Computed values

Calculations on Y-substituted wurtzite AlN (16.7% cation-site substitution) ((0001) film at +1% biaxial strain, one quasi-random Al40Y8N48 cell, uniform polarization reversal through the layered hexagonal structure) with r2SCAN+rVV10 yield a volume per cation site (at the transition state) of 21.10 Å³, a c/a ratio (at the transition state) of 1.412 and a calculated band gap (at the transition state) of 2.5 eV.